With r2SCAN+rVV10, we obtain for a T-phase (P42/nmc) HfO₂ (100) film with 8 layers of metal ions and vacuum on both sides (Miller indices referred to a 3.6 × 3.6 × 5.2 Å cell, NH substituted for O, 3 per 37 Å² surface cell on each side) (remark: not checked against measurements; it may have no barrier to the lower form; only metastable) a mean cation–anion bond length in cation layer 1 (numbered from the surface, average of the two faces) of 2.140 Å, a mean cation–anion bond length in cation layer 2 (numbered from the surface, average of the two faces) of 2.152 Å, a mean cation–anion bond length in cation layer 3 (numbered from the surface, average of the two faces) of 2.168 Å and a mean cation–anion bond length in cation layer 4 (numbered from the surface, average of the two faces) of 2.148 Å.
Calculations on a Pca2_1 ZrO₂ (110) slab in vacuum (8 cation layers) (bulk P along [001], H₂O surface density of 1 per 37 Å² on each of the two faces) with r2SCAN+rVV10 (remark: not checked against measurements) yield a mean cation–anion bond length in cation layer 1 (numbered from the surface, average of the two faces) of 2.104 Å, a mean cation–anion bond length in cation layer 2 (numbered from the surface, average of the two faces) of 2.140 Å, a mean cation–anion bond length in cation layer 3 (numbered from the surface, average of the two faces) of 2.143 Å and a mean cation–anion bond length in cation layer 4 (numbered from the surface, average of the two faces) of 2.146 Å.
Calculations on an m-Hf₀.₅Zr₀.₅O₂ (100) slab in vacuum (P21/c, 6 cation layers) (alternating Hf/Zr layers, NH substituted for O at 1 site(s) per 27 Å² cell on each side) with r2SCAN+rVV10 (remark: not checked against measurements) yield a mean cation–anion bond length in cation layer 1 (numbered from the surface, average of the two faces) of 2.097 Å, a mean cation–anion bond length in cation layer 2 (numbered from the surface, average of the two faces) of 2.140 Å and a mean cation–anion bond length in cation layer 3 (numbered from the surface, average of the two faces) of 2.136 Å.
Calculations on a free-standing (001)-cut slab of Pbca TiO₂ (brookite) containing 6 layers of metal atoms (indexing cell 9.2 Å × 5.4 Å × 5.1 Å, NH₃ uptake of 1 per 50 Å² per side) with r2SCAN+rVV10 (remark: not checked against measurements) yield a mean cation–anion bond length in cation layer 1 (numbered from the surface, average of the two faces) of 1.883 Å, a mean cation–anion bond length in cation layer 2 (numbered from the surface, average of the two faces) of 1.939 Å and a mean cation–anion bond length in cation layer 3 (numbered from the surface, average of the two faces) of 1.942 Å.